| crystal | space group | case | method | remark | result | lab value |
|---|---|---|---|---|---|---|
| MgLa2GeO6 | R-3 | Na substituting for La, 1 in 8 | PBEsol | - | substitution energy 8.32 eV | - |
| LaYSc2Cu4O8 | C2/m | - | HSE06 | doubtful: it includes the strain energy of another functional's geometry | energy of mixing from YScCu2O4 and LaScCu2O4 in the P-3m1 structure 1.220 meV/atom | - |
| titanium(IV) oxide (001) | Pnma | 13.6 Å film | HSEsol | - | calculated smallest direct gap 4.225 eV | bulk TiO2 (anatase, I41/amd): smallest direct gap 3.5 eV |
| Ru5Pt4 | I4/mmm | substitutional Au impurity at the Pt site, 1 in 12 | r2SCAN+rVV10 | - | density of states within about 0.4 eV of the Fermi level 0.940 states/eV per atom | - |
| CdZn4SeTe4 (100) | Imm2 | 8.6 Å film | PBEsol | - | calculated smallest direct gap 1.716 eV | - |
| HfGa3 | Fmmm | - | LAK | - | reflectance at 589 nm 51.24 %; refractive index at 589 nm 5.012; extinction coefficient at 589 nm 2.231; refractive index at 193 nm 1.127; extinction coefficient at 193 nm 2.664 | - |
| Ba2Cu6P3 | P-62m | - | PBEsol | without LO-TO splitting | top optical phonon 343 cm-1 | - |
| Ga4Al2PAs5 | P1 | neutral P interstitial, 24-atom cell | HSE06 | - | calculated widest gap near the Fermi level 0.719 eV; calculated gap between filled and empty levels 0.000 eV | - |
| CaCoSb2 | - | (101)-oriented slab, about 8 Å thick (on the ordered crystal's own axes), with Bi for the outermost Sb | PBEsol | - | mean distance to the nearest neighbour 2.681 Å; height between the outermost atoms 7.188 Å; distance from a replaced site to the nearest atom of the rest of the film 2.497 Å | - |
| Sr3PdCu | P21/m | - | HSE06 | - | calculated band gap 0.00 eV | - |
| NiSn | P63/mmc | - | r2SCAN | - | energy of formation -0.21 eV/atom | NiSn (phase not stated): formation enthalpy -62.7 kJ/mol (298 K) |
| FeRhNi2 | I4/mmm | - | HSE06 | doubtful: it includes the strain energy of another functional's geometry | energy of formation -0.23 eV/atom | - |
| Pd3AuIn (100) | Cmcm | 9.2 Å film | r2SCAN+SOC | doubtful: it includes the strain energy of another functional's geometry | surface energy 1.25 J/m2 | - |
| Ti2IrGe2 | P4/mnc | neutral H interstitial, 40-atom cell, from the pure elements | PBEsol | - | defect formation energy -0.12 eV | - |
| BaLa2Zn3 | P4/mmm | - | HISS | - | density of states within about 0.4 eV of the Fermi level 0.702 states/eV per atom | - |
| RuPt2Al4 (10-11) | R-3m | 10.8 Å film | MS-PBEl | - | density of states within about 0.2 eV of the Fermi level 0.391 states/eV per atom | - |